DFT results

The reaction H(g) + CH3* → CH4(g) (abstraction by a radical) at a surface C atom on 4H-SiC(000-1) passivated with hydrogen except at the sites involved (with H bound to one C next to the site, in a cell of 0.98 nm²) was studied in HSE06-D3(BJ)//r2SCAN+rVV10 (remark: its k-points omit Γ, so the gap may be too wide), where its calculated energy gap of the unreacted thin slab including surface states equals 3.80 eV, its slab HOMO energy vs. vacuum before reaction equals -4.62 eV, its position of the initial slab's lowest empty electronic state relative to E_vac equals -0.81 eV, its calculated thin-slab Eg at the TS including surface states equals 2.60 eV, its calculated E_LUMO − E_HOMO of the thin slab after the step (surface states counted, any volatile product removed) equals 1.93 eV and its energy of the slab's highest occupied state with respect to vacuum after reaction and desorption of any gaseous byproduct equals -4.64 eV. The etch step (*O)HfF3 + HF(g) + H2O(g) → *OH + HfF4(g) + H2O(g) (HF breaking the last Hf-O back bond, with H2O as the proton's relay; once the site has reacted with 2 HF; Hf in place of the reacting Si atom; the site also has a dative bond to *OH) on single-silanol-terminated (101) surface of α-cristobalite SiO2 with a hydroxyl density of 4.9 nm⁻² (1.63 nm² surface cell) was studied in HSE06-D3(BJ)//r2SCAN+rVV10 (remark: the reference surface relaxed to a lower form), where its calculated E_gap (thin slab, incl. surface states, before reaction) equals 7.76 eV, its slab HOMO energy vs. vacuum before the reaction step equals -9.44 eV, its lowest unoccupied orbital energy of the initial slab on the absolute vacuum scale equals -1.68 eV, its calculated post-step slab gap (thin slab, incl. surface states, free of gaseous products) equals 7.56 eV, its E_HOMO − E_vac of the slab (after the step, any gaseous product desorbed) equals -8.88 eV and its position of the slab's lowest empty electronic level after the step and loss of any gaseous product (vacuum level set to zero) equals -1.32 eV. The etch step (*N)2(*NH)Ti(NH2) + HCl(g) → (*N)2(*NH)TiCl + NH3(g) (HCl replacing NH2; Ti in place of the reacting Si atom) on β-Si3N4(0001) with 6.0 NH2 and 6.0 NH per nm² (1.50 nm² cell) was studied in HSE06-D3(BJ)//r2SCAN+rVV10, where its calculated E_gap (thin slab, incl. surface states, before reaction) equals 4.12 eV, its slab HOMO energy vs. vacuum before the reaction step equals -4.87 eV, its lowest unoccupied orbital energy of the initial slab on the absolute vacuum scale equals -0.75 eV, its calculated post-step slab gap (thin slab, incl. surface states, free of gaseous products) equals 3.92 eV, its E_HOMO − E_vac of the slab (after the step, any gaseous product desorbed) equals -5.30 eV and its position of the slab's lowest empty electronic level after the step and loss of any gaseous product (vacuum level set to zero) equals -1.38 eV. Within r2SCAN+rVV10, the etch step (*Si)(*SiH)2SiF + HF(g) → (*SiH)2SiF2 + *SiH (HF breaking the Si-Si back bond) on H-Si(110) surface with each top Si atom singly terminated (1.25 nm² surface cell) (remark: its k-points omit Γ, so the gap may be too wide) is found to have a calculated E_gap (thin slab, incl. surface states, before reaction) of 2.08 eV, a calculated Eg of the thin slab at the TS, surface states included of 1.99 eV and a calculated energy gap Eg of the thin slab with its surface states after reaction, before product desorption of 2.11 eV. Within HSE06-D3(BJ)//r2SCAN+rVV10, the etch step *NH + HBr(g) → Br (held as an anion, near the surface but with no covalent bond to it) + *NH-H (HBr splitting its H-Br bond) on OH- and H-covered (10-10) face of GaN (one OH on each topmost gallium, one H on each topmost nitrogen) (0.99 nm² surface cell) is found to have a calculated E_gap (thin slab, incl. surface states, before reaction) of 3.84 eV, a slab HOMO energy vs. vacuum before the reaction step of -7.14 eV and a lowest unoccupied orbital energy of the initial slab on the absolute vacuum scale of -3.30 eV. Within HSE06-D3(BJ)//r2SCAN+rVV10, a neutral Ga atom on Al's site in Al-adatom (2 × 2) structure of the clean AlN(0001) surface (1.00 nm² supercell) (remark: its k-points omit Γ, so the gap may be too wide) is found to have a calculated gap of the thin slab with its surface states (with Ga in the fifth atomic layer) of 1.87 eV, a highest occupied level of the slab (with Ga in the fifth atomic layer, relative to vacuum) of -4.66 eV and a lowest unoccupied level of the slab (with Ga in the fifth atomic layer, relative to vacuum) of -2.79 eV. The etch step (*Ge)2(*SiCl)GeCl + H(g) → (*Ge)(*SiCl)GeHCl + *Ge• (H• breaking the Ge-Ge back bond) on dimerized Si0.5Ge0.5(100)-(2×1) with all dimer atoms singly capped by chlorine (at a site with one Ge that starts bonded to Cl at 2.16, Ge at 2.44, Ge at 2.45 and Si at 2.47 Å, whose 2.45 Å bond breaks, 1.22 nm² cell) was studied in HSE06-D3(BJ)//r2SCAN+rVV10 (remark: its k-points omit Γ, so the gap may be too wide; one random arrangement of the alloy), where its calculated E_gap (thin slab, incl. surface states, before reaction) equals 1.89 eV, its slab HOMO energy vs. vacuum before the reaction step equals -6.59 eV, its lowest unoccupied orbital energy of the initial slab on the absolute vacuum scale equals -4.70 eV and its calculated energy gap Eg of the thin slab with its surface states after reaction, before product desorption equals 0.97 eV. Within HSE06-D3(BJ)//r2SCAN+rVV10, the etch step (*Br)2(*O)3AlBr → the surface without it + AlBr3(g) (AlBr3 leaving; once the site has reacted with 3 HBr) on pristine (0001) facet of α-Al2O3 (1.37 nm² surface cell) is found to have a calculated E_gap (thin slab, incl. surface states, before reaction) of 5.06 eV, a slab HOMO energy vs. vacuum before the reaction step of -7.49 eV and a lowest unoccupied orbital energy of the initial slab on the absolute vacuum scale of -2.43 eV. The etch step *NH + HF(g) → F (on 1 Al) + *NH-H (HF splitting its H-F bond) on AlN(10-10), with one F on each top Al and one H on each top N (0.93 nm² cell) was studied in HSE06-D3(BJ)//r2SCAN+rVV10, where its calculated E_gap (thin slab, incl. surface states, before reaction) equals 6.05 eV, its slab HOMO energy vs. vacuum before the reaction step equals -9.18 eV, its lowest unoccupied orbital energy of the initial slab on the absolute vacuum scale equals -3.14 eV and its calculated Eg of the thin slab at the TS, surface states included equals 6.05 eV. The reaction O-H* + Hf(NEtMe)4 → O-Hf(NEtMe)3* + HNEtMe (first ligand exchange) on hydroxylated monoclinic ZrO2(001), with 7.5 bridging OH per nm² (1.07 nm² cell) was studied in HSE06-D3(BJ)//r2SCAN+rVV10 (remark: crowded by its periodic images), where its calculated thin-slab Eg at the TS including surface states equals 3.58 eV. A neutral Al atom on Si's site in H-Si(110) surface (1.25 nm² supercell) was studied in HSE06-D3(BJ)//r2SCAN+rVV10 (remark: its electronic state is in doubt; its k-points omit Γ, so the gap may be too wide), where its calculated gap of the thin slab with its surface states (with Al in the top atomic layer) equals 0.19 eV, its highest occupied level of the slab (with Al in the top atomic layer, relative to vacuum) equals -5.56 eV, its lowest unoccupied level of the slab (with Al in the top atomic layer, relative to vacuum) equals -5.37 eV, its calculated gap of the thin slab with its surface states (with Al in the second atomic layer) equals 0.14 eV, its highest occupied level of the slab (with Al in the second atomic layer, relative to vacuum) equals -5.39 eV and its lowest unoccupied level of the slab (with Al in the second atomic layer, relative to vacuum) equals -5.25 eV. The etch step (*NH)2(*O)Si(OH) + H2O(g) → (*NH)(*O)Si(OH)2 + *NH2 (H2O breaking the Si-N back bond) on amorphous Si2N2O terminated with 1.7 NH2, 3.4 OH and 3.4 NH groups per nm² (Si site, starting coordination 2 O (1.62, 1.66 Å) + 2 N (1.70, 1.73 Å), rupture of the 1.73 Å bond, lateral cell area 1.18 nm²) was studied in HSE06-D3(BJ)//r2SCAN+rVV10 (remark: one patch of a glass that a learned potential made; one site of one small amorphous model; the surface is metastable, as it has a lower form), where its calculated E_gap (thin slab, incl. surface states, before reaction) equals 5.19 eV, its slab HOMO energy vs. vacuum before the reaction step equals -6.25 eV and its lowest unoccupied orbital energy of the initial slab on the absolute vacuum scale equals -1.06 eV. The reaction Al (adatom) + In (top layer) → Al (top layer) + In (adatom) (incorporation of an adatom) on bare (110) face of InP (1.47 nm² supercell) was studied in HSE06-D3(BJ)//r2SCAN+rVV10 (remark: its k-points omit Γ, so the gap may be too wide), where its calculated gap of the thin slab with its surface states (with Al as an adatom) equals 0.98 eV, its highest occupied level of the slab (with Al as an adatom, relative to vacuum) equals -4.73 eV, its lowest unoccupied level of the slab (with Al as an adatom, relative to vacuum) equals -3.75 eV, its calculated gap of the thin slab with its surface states (with Al in the top layer, and the In atom that it displaced as an adatom nearby) equals 0.92 eV, its highest occupied level of the slab (with Al in the top layer, and the In atom that it displaced as an adatom nearby, relative to vacuum) equals -4.42 eV and its lowest unoccupied level of the slab (with Al in the top layer, and the In atom that it displaced as an adatom nearby, relative to vacuum) equals -3.50 eV.